Computed values

Within revTPSS, the (010) face of ScTaO₄ (scandium tantalate) in P1̄ (5.1 Å film) is found to have a valence band maximum below the vacuum level of 3.75 eV.
RuMo₂W₃ in Amm2 was studied in DFT (PBEsol), where its mean density of states in a window of roughly ±0.4 eV centred on EF equals 0.870 states/eV per atom.
Within DFT (PBEsol), a slab cut parallel to the (100) plane of In (indium) (about 8 Å thick, with Al for the outermost In) is found to have a work function Φ of 4.13 eV.
Within DFT (PBEsol), the (11-20) surface of Mg4SeTe3 in P3m1 (11.3 Å film) (remark: doubtful: it includes the strain energy of another functional's geometry) is found to have a surface energy γ of 0.33 J/m².